When a (10-10)-oriented surface of Al₃PdIr₂Zr₃ in P-62m (18.5 Å thick film) is calculated with r2SCAN, the average nearest-neighbour interatomic distance is 2.642 angstrom, the separation of the film's two opposite outermost atomic planes is 17.00 angstrom and the closest atom–atom distance is 2.549 angstrom.
When a (10-10)-oriented surface of Ba₃Se₂Po in P-3m1 (4.1 Å thick film) is calculated with HSE06, the average nearest-neighbour interatomic distance is 3.010 angstrom, the separation of the film's two opposite outermost atomic planes is 3.404 angstrom and the closest atom–atom distance is 2.869 angstrom.
When a (110)-oriented surface of CoB in Pnma (3.9 Å thick film) is calculated with PBEsol, the average nearest-neighbour interatomic distance is 1.906 angstrom, the separation of the film's two opposite outermost atomic planes is 2.677 angstrom and the closest atom–atom distance is 1.759 angstrom.
When a (100)-oriented surface of Cu₂Ag₇ in P-1 (19.2 Å thick film) is calculated with PBEsol, the average nearest-neighbour interatomic distance is 2.686 angstrom, the separation of the film's two opposite outermost atomic planes is 18.50 angstrom and the closest atom–atom distance is 2.599 angstrom.
When a (110)-oriented surface of Zn₄Sc₅La in P4/mmm (9.4 Å thick film) is calculated with r2SCAN, the average nearest-neighbour interatomic distance is 2.867 angstrom, the separation of the film's two opposite outermost atomic planes is 7.190 angstrom and the closest atom–atom distance is 2.804 angstrom.
We ran r2SCAN on a (001)-oriented surface of Ga₂Pd₈Ge in Immm (11.4 Å thick film) and found that its average nearest-neighbour interatomic distance is 2.544 angstrom, its separation of the film's two opposite outermost atomic planes is 9.922 angstrom and its closest atom–atom distance is 2.512 angstrom.
We ran r2SCAN on the (10-10) surface of Ti3MoRh2 in P-3m1 (7.5 Å film) and found that its average nearest-neighbour interatomic distance is 2.484 angstrom, its separation of the film's two opposite outermost atomic planes is 6.168 angstrom and its closest atom–atom distance is 2.276 angstrom.
We ran r2SCAN on a (11-20)-oriented surface of ordered K₀.₅Na₀.₅HgBr₃ in R-3 (14.2 Å thick film) and found that its average nearest-neighbour interatomic distance is 2.699 angstrom, its separation of the film's two opposite outermost atomic planes is 13.93 angstrom and its closest atom–atom distance is 2.482 angstrom.